At the r²SCAN level, B trapped at a vacancy of O in RuO₂ in No. 136 (B next to 4 O) (remark: not checked against measurements; run without spin, though r2SCAN would give the crystal moments) shows a binding energy of interstitial B to the vacancy (positive if they attract, without zero-point energy) of 0.12 eV and a binding energy of interstitial B to the vacancy (positive if they attract, with zero-point energy) of 0.12 eV.
At the r2SCAN+rVV10 on rescaled r2SCAN geometries level, B trapped at a vacancy in Ta in P42/mnm (the lowest of the inequivalent Ta sites, B next to 10 Ta) (remark: not checked against measurements) shows a binding energy of interstitial B to the vacancy (positive if they attract, without zero-point energy) of 1.90 eV and a binding energy of interstitial B to the vacancy (positive if they attract, with zero-point energy from r2SCAN) of 1.96 eV.
At the r2SCAN+rVV10 on rescaled r2SCAN geometries level, B trapped at a vacancy of Ta in Ta2AlC in P63/mmc (B next to 2 Al and 4 Ta, one Al atom moved from its own site to a site of Ta) (remark: not checked against measurements; the lowest interstitial has a host atom off its site, which may take a high barrier to reach; in the undisturbed crystal it would dissolve less, bind to vacancies more strongly and perhaps move faster; a site further from the vacancy may bind it more) shows a binding energy of interstitial B to the vacancy (positive if they attract, without zero-point energy) of 0.17 eV and a binding energy of interstitial B to the vacancy (positive if they attract, with zero-point energy from r2SCAN) of 0.25 eV.